Computed values

compound, space group, case, functional, remark, electron effective mass [m_e]
tetragonal potassium hexabromotitanate (K2TiBr6), "I4/m, no. 87", -, HSEsol, doubtful, 2.18
C6H4F4Br2As2, P-1, -, LDA, -, 2.04
tetragonal CsAgCdS2, "I-4m2, no. 119", -, mTASK, -, 0.40
CsRb2TcO4, I-4, -, PBEsol, -, 1.42
hexagonal W2MoSe6, "P-6m2, no. 187", at 1 GPa, HSE06+D3, -, 0.50
monoclinic Rb3NbSe3Te, "Cc, no. 9", -, LDA, -, 0.96
orthorhombic ZnPb3O4, "Amm2, no. 38", -, vdW-DF3-opt2, -, 0.53
rhombohedral Lu6TeO12, "R-3, no. 148", -, PBEsol, -, 0.63